Computed values

* the reaction N2H4* + Cl* → NH2NH* + HCl* on N-terminated ε-TaN(10-11): harmonic transition-state theory on r2SCAN+rVV10//rev-vdW-DF2 (remark: the same calculation in rev-vdW-DF2 missed its lab check on barriers; probably too high; only an estimate, as no saddle converged; a reactant or product has no intact minimum) log₁₀(k_1/s⁻¹), forward step, per site with θ = 1 for each adsorbed reactant, T = 200 °C -5.0, log₁₀(k_1/s⁻¹), forward step, per site with θ = 1 for each adsorbed reactant, T = 300 °C -1.4, log₁₀(k_1/s⁻¹), forward step, per site with θ = 1 for each adsorbed reactant, T = 400 °C 1.1